Calculated properties

the gas-phase formation of TaHF4 and SiH3SiH2F from TaF5 and Si2H6 via ligand exchange was studied in ωB97X-D3(BJ), where its 298 K reaction entropy at 1 bar equals 26.7 J/(mol K) and its ΔZPVE from reactants to products equals 1.9 kJ mol⁻¹. Within ωB97X-D3(BJ), the gas-phase ligand exchange MoO2I2 + AlH(CH3)2 → MoH(O)2I + Al(CH3)2I is found to have a 298 K reaction entropy at 1 bar of 11.1 J/(mol K) and a ΔZPVE from reactants to products of 3.0 kJ mol⁻¹. the gas-phase oxidative addition Ru(cymene) + SiH2Cl2 → Ru(SiH2Cl)(cymene)Cl (cymene: p-cymene) was studied in ωB97X-D3(BJ) (ωB97X-V for some structures), where its 298 K reaction entropy at 1 bar equals -185.7 J/(mol K) and its ΔZPVE from reactants to products equals 8.1 kJ mol⁻¹. Within ωB97X-D3(BJ), the gas-phase reaction HfCp2Cl2 + SiH3OSiOSiH3 → Hf(SiCl(OSiH3)2)Cp2Cl (second reactant: a molecular model of a twofold Si, which is a silylene; surface modeled: silica) is found to have a 298 K reaction entropy at 1 bar of -195.4 J/(mol K) and a ΔZPVE from reactants to products of 6.3 kJ mol⁻¹. the gas-phase abstraction Mo(N(CH3)2)4 + OH → Mo(CH3NCH2)(N(CH3)2)3 + H2O was studied in ωB97X-D3(BJ), where its 298 K reaction entropy at 1 bar equals 13.0 J/(mol K) and its ΔZPVE from reactants to products equals 4.5 kJ mol⁻¹. the silyl-transfer reaction ZrCl4 + SiH4 → Zr(SiH3)Cl3 + HCl in the gas phase was studied in ωB97X-D3(BJ), where its 298 K reaction entropy at 1 bar equals 24.2 J/(mol K) and its ΔZPVE from reactants to products equals -4.8 kJ mol⁻¹. Within ωB97X-D3(BJ), the gas-phase silylation Cu(dmap)2 + SiH4 → Cu(SiH3)(dmap) + Hdmap (Hdmap: 1-dimethylamino-2-propanol, dmap: 1-dimethylamino-2-propoxide) is found to have a 298 K reaction entropy at 1 bar of 75.2 J/(mol K) and a ΔZPVE from reactants to products of 7.5 kJ mol⁻¹. the gas-phase reaction between ZnCl2 and SiF2 yielding the insertion product Zn(SiClF2)Cl was studied in ωB97X-D3(BJ), where its 298 K reaction entropy at 1 bar equals -144.9 J/(mol K) and its ΔZPVE from reactants to products equals 7.5 kJ mol⁻¹.